HSE06 hybrid DFT gives the B_C–Be_Si center in 4H-SiC (4H polytype, charge 0, spin 1/2, on the hexagonal site of Si and the quasi-cubic site of C, about Cs symmetry, nucleus: Be with 3 C at 1.77 to 1.82 Å, part of the defect, 2.44 Å from the atom with the most spin) (remark: this charge is never the stable one; probably depends on the cell's size) a net p spin on the atom (in its PAW sphere) of 0.013 electrons.

RPBE//rev-vdW-DF2 gives the reaction AlH(CH3)2* → Al(CH3)2* + H* on Al/Ir-terminated IrAl(110) precovered with 7.8 Cl per nm² (1.02 nm² cell) (remark: the saddle has no imaginary mode on a rigid slab; the layer rearranges into a higher form than its reference, and a lower one may exist; the clean surface was searched harder than the layer; the saddle is mainly another motion than the bond's breaking; it binds differently on the clean surface; the clean surface's value is doubtful) an energy of the transition state less that on the clean surface, both relative to the gas of 1.36 eV.

HSE06 hybrid DFT predicts that Si on Al's site near the interface of amorphous Al2O3 on amorphous SiO2 (1.7 Å into the amorphous Al2O3 from interface 2, at a site bonded to 4 O) (remark: one site in one model; includes a wider rearrangement of the stack; not converged with the cell's size; an unsure charge correction; this method missed its lab check) has a transition level above valence band of amorphous Al2O3 (+1/-1) of 4.41 eV, a transition level below conduction band of amorphous Al2O3 (+1/-1) of 1.02 eV, a transition level above valence band of amorphous SiO2 (+1/-1) of 4.90 eV and a transition level below conduction band of amorphous SiO2 (+1/-1) of 2.57 eV.

HSE06 ΔSCF on r²SCAN+rVV10 geometries predicts that a C atom (in C3H9Si; bonded to 3 H and Si; one of 3 alike) of reacted SiMe3Cl (split into C3H9Si (on O) and Cl (on Ga)) on hydroxylated β-Ga2O3(010), with 5.8 terminal OH and 5.8 bridging OH per nm² (coverage 0.73 per nm²) (remark: not checked against measurements; other products may be lower) has a core-level C 1s binding-energy shift (relative to C bonded to 3 H and Si in gaseous SiMe3Cl) of -0.72 eV.

transition-state theory on PBEsol with r²SCAN+rVV10's prefactor gives Ti_1 on Cu(110) (remark: the same calculation in r2SCAN+rVV10 missed its lab check on barriers; the adatom is metastable, as it's lower once it enters or rearranges the surface; the prefactor is assumed, and may be tenfold off) a rate per path of exchange with a surface atom (25 °C) of 3.6e+09 s⁻¹, a rate per path of exchange with a surface atom (100 °C) of 1.4e+10 s⁻¹ and a rate per path of exchange with a surface atom (250 °C) of 6.2e+10 s⁻¹.

r²SCAN+rVV10 predicts that GaN:Ca,Ti (16.7 and 16.7 cat%, respectively), layered hexagonal structure with the layers fixed flat (in-plane lattice fixed to that of wurtzite (0001) at 0% biaxial strain, one Ga32Ca8Ti8N48 special quasirandom structure) (remark: not checked against measurements) has a lattice constant a of 3.300 Å and a lattice constant c of 4.892 Å.

HSE06 ΔSCF on r²SCAN+rVV10 geometries predicts that a C atom (in C6H18N3Zr; bonded to 3 H and N; one of 6 alike) of the adsorbed product of the step Si-H* + Zr(NMe2)4 → Si-Zr(NMe2)3* + HNMe2 on H-covered Si(100)-p(2×1) with all dimers doubly occupied (one H per dimer Si) (0.85 nm⁻² coverage) (remark: not checked against measurements; the product may have lower forms) has a core-level C 1s binding-energy shift (relative to C bonded to 3 H and N in gaseous Zr(NMe2)4, a mean over 8 such atoms) of 0.05 eV.

HSE06 (relaxed in HSE06) predicts that the fluorine-on-oxygen substitutional defect in InGaZnO4 (amorphous, 3 K/ps cooling) (O site with d(O–Zn) = 1.98 Å and d(O–In) = 2.15, 2.17, 2.19 Å in the defect-free cell) (remark: a learned potential made the glass; not checked against measurements; one site in one model) has a Fermi level, counted upwards from the conduction band minimum, at which the ion takes two electrons and parts into a neutral O vacancy and a distant ion (charge +1) of 0.80 eV.

B2GP-PLYP-D3(BJ)//ωB97X-D3(BJ) gives the gas-phase ion-pair formation e⁻ + InMe(NMe2) → InMe⁻ + NMe2⁺ (rearranged) + e⁻ (remark: not checked against measurements) a thermochemical threshold energy at 0 K of 6.69 eV.

rev-vdW-DF2 predicts that the reaction Ru(CO)5* → Ru(CO)4* + CO* on Al-terminated RuAl(100) precovered with 14.9 Al per nm² (1.61 nm² cell) (remark: this method missed its lab check on clean surfaces' barriers; an adsorbed state may be short-lived; the surface itself rearranges; the layer is metastable; further bonds break past the saddle) has an activation barrier from the adsorbed reactant of 0.20 eV.

dielectric-dependent range-separated hybrid r²SCAN gives substitutional Ni on the W site with an adjacent H adatom in freestanding single-layer 2H-WSe2 a most stable charge with Fermi level in mid gap of 0.00 e, a highest stable charge of 1 e and a lowest stable charge of -1 e.

HSE06 ΔSCF on r²SCAN geometries gives the point defect C_O in sapphire (Al2O3) (charge +4, atom: O with 1 C at 1.32 Å and 2 Al at 1.96 to 1.99 Å, 1.3 Å from the defect) (remark: such values missed their lab check; metastable, as the same atoms form a lower defect) a core-level O 1s binding-energy shift (relative to the perfect crystal) of 4.68 eV.

r2SCAN meta-GGA gives TiAl in P4/mmm (L10 structure, in tension along [110], other stresses relaxed) (remark: not checked against measurements; approximate; only a few wavevectors were tested) a true stress at the first instability (by a soft phonon) of 8.69 GPa and an engineering tensile strain at the first instability of 7.4 %.

HISS gives the point defect C_O in rutile SnO2 (net magnetization 1 μB (q = +5), 0 μB (q = +4), metastable geometry for q = +4) (remark: it has rearranged away from the named sites; one charge is never the lowest (negative U); the same atoms are lower as another defect; an unsure charge correction) a mass-weighted displacement ΔQ between the charge states (+5/+4) of 4.84 amu^½ Å and a largest displacement of an atom between the charge states (+5/+4) of 0.31 Å.

PW6B95-D3(BJ)//ωB97X-D3(BJ) predicts that the gas-phase reaction HfCp2Cl2 + SiH(OSiH3)3 → HfHCpCl2 + Si(OSiH3)3(cyclo[CHCHCHCHCH]) (second reactant: a molecular model of a hydride; surface modeled: silica) (remark: not checked against measurements) has a reaction enthalpy at 298 K of 152.3 kJ/mol.

r²SCAN+rVV10 gives a single Bi adatom at an A step (with a square microfacet) of Co(0001) (remark: this method missed its lab check on metal adatoms) an adsorption energy at the step's foot, from the free atom (negative if bound) of -4.198 eV.